{"compound": "Mo4TaTiW2", "space_group": "P4/mmm, #123", "method": "optPBE-vdW", "DOS within ~0.2 eV of EF [states/eV per atom]": 0.578}
{"compound": "F4Ta", "space_group": "I4/mmm, #139", "system": "-2% (001) biaxial strain", "method": "vdW-DF3-opt1", "DOS within ~0.2 eV of EF [states/eV per atom]": 0.568, "ΔE vs. the undeformed cell [meV per atom]": 12.26, "average in-plane normal stress (+ tensile, − compressive) [GPa]": -8.079}